DFT results

[r2SCAN+rVV10] MgSn5Br12 (space group C2/m): average volume of magnesium atoms by Bader partitioning = 6.1 Å³, average volume of tin atoms by Bader partitioning = 23.5 Å³, average volume of bromine atoms by Bader partitioning = 38.1 Å³
[r2SCAN+rVV10] C9H14F5PSe (space group P-1): average volume of carbon atoms by Bader partitioning = 8.7 Å³, average volume of hydrogen atoms by Bader partitioning = 6.7 Å³, average volume of phosphorus atoms by Bader partitioning = 9.2 Å³, average volume of selenium atoms by Bader partitioning = 38.6 Å³, average volume of fluorine atoms by Bader partitioning = 14.7 Å³